tetragonal lithium sodium molybdenum selenide LiNaMoSe4 [I-4] by r²SCAN -> ΔEf -0.7 eV/atom
hexagonal lanthanum copper oxide LaCuO2 [P6_3/mmc], biaxially strained by +1% in the (0001) plane, cell otherwise fixed by HSE06+BSE (remark: doubtful) -> binding energy of the lowest Q = 0 exciton 0.769 eV, lowest dipole-allowed exciton energy 3.335 eV, RI at 589 nm (incl. excitons) 2.279